Simulation summary

## Cd1 Cu2 Ge1 Se3 Te1 (Cm)
r2SCAN+rVV10 results
square root of the a-axis mean-square displacement of Cu at 298 K: 0.136 Å
rms vibrational amplitude of Cu in the b direction at 298 K: 0.135 Å
rms displacement of Cu along c at 298 K: 0.140 Å
square root of the a-axis mean-square displacement of Cd at 298 K: 0.129 Å
rms vibrational amplitude of Cd in the b direction at 298 K: 0.132 Å
rms displacement of Cd along c at 298 K: 0.137 Å

## barium gold scandium selenide BaAuScSe3 (P21/m), 197Au Mössbauer parameters
r2SCAN+rVV10 results
gold quadrupole splitting Δ: 1.35 mm/s
electric field gradient V_zz at Au: 12.7 ×10²¹ V/m²
EFG asymmetry (Au): 0.17